1. triclinic Ca2CoGaO5 in P1: r2SCAN+U total magnetic moment per atom 0.00 μB per atom
2. GeTeSe in I212121: r²SCAN total magnetic moment per atom 0.00 μB per atom
3. rhombohedral K3Cu3NiF12 in R-3m: r²SCAN total magnetic moment per atom 0.11 μB per atom
4. orthorhombic Cs2PtSb2 in Cmmm: PBE total magnetic moment per atom 0.11 μB per atom